monoclinic ordered CdS0.2Te0.8 (Cm), (010) face, 9.0 Å film by r2SCAN -> specific surface energy 0.27 J m-2
RhPt8Al2 (C2/m), (001) surface, 11.8 Å film by TM (remark: doubtful: it includes the strain energy of another functional's geometry) -> specific surface energy 2.31 J m-2
rhombohedral Gd2CCl (R-3m), (11-20) face, 3.6 Å film by PBEsol -> specific surface energy 1.07 J m-2
tetragonal ordered TlBr0.8I0.2 (I4/mmm), (110) face, 13.3 Å film by r2SCAN -> specific surface energy 0.07 J m-2